DFT results

Compound  Space group  Case  experimental value  Theory  Remark  Result
GdCo<sub>3</sub>Ni<sub>2</sub>  Cmmm, No. 65  -  -  GGA-PBEsol  not the ground state  density 9.451 g/cm³; mean distance to the nearest neighbour 2.441 Å; lattice constant a 4.901 Å; lattice constant b 8.318 Å; lattice constant c 3.891 Å; mean distance from Ni to its 6 nearest neighbours 2.421 Å
RuPtNi<sub>4</sub>Si<sub>6</sub>  I-42m, No. 121  -  -  r²SCAN  doubtful: the cell and its end members may not have kept one structure  energy of mixing from PtNi2Si3 and RuNi2Si3 in the P-4m2 structure -2.980 meV/atom
In3Al2PAs4  Cm  (010) surface, 6.3 Å film  -  GGA-PBE  -  calculated smallest direct gap 0.853 eV
Ga<sub>3</sub>AsSb<sub>2</sub>  Imm2, No. 44  -  -  PET-MAD-S 1.6 (machine-learned potential)  -  volume 27 Å³/atom
CdAl<sub>2</sub>  -  thin film exposing the (100) face, approximately 7 Å thick, {110} in cubic notation, with magnesium replacing the outermost cadmium  -  GGA-PBE  -  density of states within about 0.2 eV of the Fermi level 0.421 states/eV per atom
Fe2PCl  -  sheet  -  WC  -  density of states within about 0.4 eV of the Fermi level 0.725 states/eV per atom; spin polarisation near the Fermi level -12.67 %
Ge3Si  P3m1  Al substituting for Ge (site 5 of 9), 1 in 27  -  GGA-PBEsol  -  lattice constant a 3.956 Å; lattice constant c 19.66 Å; mean distance from the doped site to its 4 nearest neighbours 2.448 Å; change in volume per atom 0.258 %
LiBiO<sub>3</sub>  R-3c, No. 167  -  LiBiO3 (Pccn): band gap = 1.63 eV  GGA-PBEsol  -  calculated band gap 0.5 eV
TiVO4  Pmn21  (010) surface, 3.7 Å film  -  GGA-PBE  -  surface energy 0.4 J/m2
HfZrW<sub>4</sub>  F-43m, No. 216  -  -  GGA-PBE  -  energy of formation -0.2 eV/atom
BN  -  (110) film, about 8 Å thick  -  LAK  -  ionization energy 6.8 eV
Hf<sub>3</sub>Zr<sub>4</sub>TaS<sub>16</sub>  P3m1, No. 156  -  -  PBE+D3(BJ)  -  energy of formation -1.6 eV/atom